DFT results

| formula | space group | case | method | remark | result |
|---|---|---|---|---|---|
| LuCu3P2 | No. 164 | - | DFT-PBEsol | - | average DOS within approximately ±0.2 eV of the Fermi level 0.089 states/eV per atom; arithmetic mean of the Voigt and Reuss shear moduli 30.85 GPa; isotropic Young's modulus in the Voigt–Reuss–Hill (VRH) scheme 85.82 GPa; elastic stiffness constant C11 249.2 GPa; elastic stiffness constant C12 109.5 GPa; elastic stiffness constant C13 81.89 GPa |
| WMoSSe3 | No. 11 | at 0.5 GPa | MS2 | - | calculated electronic band gap 0.9 eV |
| TiAu4Zn3 | No. 139 | - | SevenNet-l3i5 (machine-learned potential) | - | formation energy -0.3 eV atom⁻¹ |
| PdPt3Ge8 | No. 221 | - | TM | - | V/N 18 Å³ per atom |
| Y2S2Se | R-3m | - | HSE06+D3(BJ) | - | calculated lowest direct band-gap energy E_dir 3.742 eV |
| RbCdCl2Br | P4/mmm | +2% uniaxial strain along [001] | DFT-HSE06 | - | cell parameter a 5.221 Å; c 5.656 Å; density 3.755 g/cc; mean nearest-neighbor separation 2.870 Å; minimum distance from Cd to its nearest neighbors 2.611 Å; first-shell Cd bond distance (max.) 2.828 Å |
| TlNaZn3O4 | Cm | - | DFT (LDA) | doubtful: it includes the strain energy of another functional's geometry | formation energy -1.6 eV atom⁻¹ |
| Ca4HgTe4S | Immm | - | evGW0@r2SCAN | - | calculated electronic band gap 1.1 eV |
| AlBNP | P3m1 | - | rVV10 | - | V/N 11 Å³ per atom |
| SmMnSi | P4/nmm | - | PBEsol+DMFT | - | maximum PM-phase persistent d-shell moment 1.877 μB; instantaneous d-shell moment (maximum over sites) 2.601 μB |
| HfSnTe4 | P-3m1 | at 4 GPa | r2SCAN+D3(BJ) | - | average DOS within approximately ±0.4 eV of the Fermi level 0.308 states/eV per atom |
| FrRb2Ag3Sb2 | No. 166 | - | DFT-PBEsol | - | electron band mass 0.27 m₀ |
| ZrTaGeSn | No. 156 | - | DFT-r2SCAN | - | calculated electronic band gap 0.0 eV |
| Mn3Si4 | No. 139 | no spin | DFT-PBEsol | - | average DOS within approximately ±0.4 eV of the Fermi level 0.643 states/eV per atom; energy referenced to the solution from a ferromagnetic initial guess -0.46 meV per Mn atom |
| PtPd7 | No. 65 | +3% uniaxial strain along [001] | PET-MAD-S 1.6 (machine-learned potential) | - | V/N 15 Å³ per atom |
| VCr2AlB4 | Pmmm | - | DFT-HSE06 | - | B_0 273 GPa |
| TaZrCo4Mo2 | No. 115 | - | PET-OMat-S (machine-learned potential) | without LO-TO splitting | highest phonon wavenumber at q = 0 (without LO–TO splitting) 236 1/cm |
| Zn2SbNi3O8 | No. 166 | - | DFT-r2SCAN | not the ground state | magnetic moment 0.4 μB/atom |
| Rb2MgCdF6 | No. 225 | -2% biaxial strain in the (001) plane | DFT-r2SCAN | - | calculated electronic band gap 6.1 eV |
| Ga3AlNAs3 | P3m1 | - | DFT-PBEsol | - | V/N 20 Å³ per atom |
| K2CdPb | No. 63 | - | PET-MAD-S 1.6 (machine-learned potential) | - | arithmetic mean of the Voigt and Reuss shear moduli 6.44 GPa; isotropic Young's modulus in the Voigt–Reuss–Hill (VRH) scheme 16.22 GPa; Voigt-Reuss-Hill Poisson ratio ν_VRH 0.260; polycrystalline longitudinal elastic wave velocity v_l 2.180 km/s; polycrystalline transverse sound velocity 1.242 km/s; Debye temperature from elastic constants 120.6 K |
| HgZnSeTe | No. 31 | +0.5% uniaxial strain along [100] | DFT-PBEsol | - | average DOS within approximately ±0.2 eV of the Fermi level 0.020 states/eV per atom; strain energy per atom 0.090 meV/atom; σ (uniaxial, tension positive) 0.243 GPa |
| PtP | No. 166 | -4.5% biaxial strain in the (0001) plane, other dimensions held | DFT-r2SCAN | - | average DOS within approximately ±0.2 eV of the Fermi level 0.536 states/eV per atom; mean Fermi speed 5.779 10⁵ m/s; strain energy per atom 87.03 meV/atom; mean biaxial stress (tension positive) -21.21 GPa |
| InAl3PSb3 | No. 25 | - | SOGGA11 | - | arithmetic mean of the Voigt and Reuss shear moduli 17.90 GPa; isotropic Young's modulus in the Voigt–Reuss–Hill (VRH) scheme 48.67 GPa; Voigt-Reuss-Hill Poisson ratio ν_VRH 0.359; theoretical Vickers hardness (H_v, empirical model) 2.703 GPa; polycrystalline longitudinal elastic wave velocity v_l 4.330 km/s |
| Rb2PbCd2Se4 | No. 12 | at 6 GPa | mBJ | - | threshold energy for strong absorption (10 per micrometer) 3.440 eV; optical reflectance for 589 nm light 20.76 %; refractive index n (λ = 589 nm) 2.674; optical constant k at λ = 589 nm 0.000; refractive index n (λ = 193 nm) 1.978; optical constant k at λ = 193 nm 1.673 |
| C6H14Cl4CoN2 | No. 14 | - | B1WC | - | largest atomic spin magnetic moment 2.560 μB |
| AlMo8 | No. 139 | - | PET-OMat-S (machine-learned potential) | - | arithmetic mean of the Voigt and Reuss shear moduli 98.29 GPa; isotropic Young's modulus in the Voigt–Reuss–Hill (VRH) scheme 257.9 GPa; elastic stiffness constant C11 365.2 GPa; elastic stiffness constant C12 161.6 GPa; elastic stiffness constant C13 151.9 GPa; elastic stiffness constant C33 394.9 GPa |
| NdAlSi2 | No. 164 | +0.8% biaxial strain in the (0001) plane | HISS | - | V/N 21 Å³ per atom |
| CrIn2Se2S2 | Imma | no spin | DFT (LDA) | doubtful: it includes the strain energy of another functional's geometry | energy referenced to the state obtained from a ferromagnetic (FM) initial guess 734.5 meV per Cr atom |
| Mg6SeS2Te3 | No. 157 | -0.5% biaxial strain in the (0001) plane | DFT-HSE06 | doubtful | directionally averaged hole effective mass (harmonic mean) 0.476 m₀ |
| Mn2Co3Si | No. 194 | on the lattice of Ti2Co3Si | DFT-r2SCAN | - | magnetic moment 2.0 μB/atom |
| AgAlGeSe4 | I-4 | - | DFT-HSE06 | - | calculated lowest direct band-gap energy E_dir 2.554 eV; directionally averaged hole effective mass (harmonic mean) 1.093 m₀ |